- SrMg$_3$La$_2$ (space group #123): DFT (r2SCAN) atomic volume 33 Å^3/atom
- BaCaGe (space group #62), substitutional Na impurity at the Ca site, 1 of 8 replaced: DFT (PBEsol) ΔE$_{sub}$ 1.1 eV